the gas-phase reaction Cr(CO)5(NH3) → Cr(CO)4(NH3) + CO was studied in a collision-limit estimate on r2SCAN-D4//PBE0-D3(BJ) (remark: not checked against measurements), where its log10 of the upper limit to the high-pressure-limit rate constant (s⁻¹) at 200 °C equals 0.1, its log10 of the upper limit to the high-pressure-limit rate constant (s⁻¹) at 300 °C equals 3.3 and its log10 of the upper limit to the high-pressure-limit rate constant (s⁻¹) at 400 °C equals 5.6. Within a collision-limit estimate on r2SCAN-D4//PBE0-D3(BJ), the gas-phase reaction [Ca(NH2)2]2 → 2 Ca(NH2)2 (remark: not checked against measurements) is found to have a log10 of the upper limit to the high-pressure-limit rate constant (s⁻¹) at 200 °C of -13.0, a log10 of the upper limit to the high-pressure-limit rate constant (s⁻¹) at 300 °C of -7.5 and a log10 of the upper limit to the high-pressure-limit rate constant (s⁻¹) at 400 °C of -3.6.